First-principles data

crystal; symmetry; functional; remark; highest Γ-point phonon frequency [1/cm]
BaSr₂MgBi₂O; I4mm; MACE-MPA-0 (machine-learned potential); without LO-TO splitting; 376
Li₂Bi₂O₂SSe; P4mm; rev-vdW-DF2; without LO-TO splitting; 473